First-principles data

* SrCaYAgSe$_4$ (No. 10), +1.6% (001) biaxial strain, out-of-plane dimension fixed: PBEsol (remark: without LO-TO splitting) ω$_{max}$(Γ) 220 cm-1
* CaFe2Si2 (I4/mmm), +2% uniaxial strain along [100], other dimensions held: HSE06 (remark: doubtful; without LO-TO splitting) ω$_{max}$(Γ) 362 cm-1
* ZnAl$_2$SnAs$_4$ (No. 121): PET-OMat-S (machine-learned potential) (remark: without LO-TO splitting) ω$_{max}$(Γ) 348 cm-1
* Mg$_2$NF (No. 166): PBEsol (remark: without LO-TO splitting) ω$_{max}$(Γ) 536 cm-1
* NaLiCuPS$_4$ (No. 82): r2SCAN+D3(BJ) (remark: without LO-TO splitting) ω$_{max}$(Γ) 533 cm-1
* C$_5$Ge$_4$Si$_3$ (No. 156): PET-OMat-S (machine-learned potential) (remark: without LO-TO splitting) ω$_{max}$(Γ) 1027 cm-1
* Cu$_7$Te (No. 225): PET-MAD-S 1.6 (machine-learned potential) (remark: without LO-TO splitting) ω$_{max}$(Γ) 229 cm-1
* LuCuO$_2$ (No. 194): r2SCAN+D3(BJ)-ATM (remark: without LO-TO splitting) ω$_{max}$(Γ) 749 cm-1